Calculated properties

When C migration by the interstitial mechanism in RhAl (Pm-3m) is calculated with r2SCAN+rVV10 on rescaled r2SCAN geometries (remark: not checked against measurements), the migration barrier for 3D diffusion without ZPE correction is 0.45 eV and the energy barrier to diffusion in 3D with zero-point vibrational energy from r2SCAN is 0.41 eV.